Calculated properties

| compound | symmetry | method | result |
|---|---|---|---|
| C$_{15}$H$_{19}$NO$_4$ | P$\bar{1}$ | r2SCAN+rVV10 | hole effective mass along [010] 2.2 m_e |
| Th$_2$Ni$_7$ | R$\bar{3}$m | r²SCAN | orbital-resolved DOS at E$_F$ for Th 6d (eV⁻¹ per Th atom) 0.39; orbital-resolved DOS at E$_F$ for Th 5f (eV⁻¹ per Th atom) 0.13; orbital-resolved DOS at E$_F$ for Ni 3d (eV⁻¹ per Ni atom) 0.69 |
| La2Al2Si | Cmcm | r²SCAN | EFG V$_{zz}$ (Si) -0.89 ×10²¹ V/m²; EFG asymmetry parameter η at the Si site 0.25 |
| La$_5$Ag$_3$ | P6$_3$/mcm | r²SCAN | EFG V$_{zz}$ (Ag) -4.54 ×10²¹ V/m²; EFG asymmetry parameter η at the Ag site 0.46 |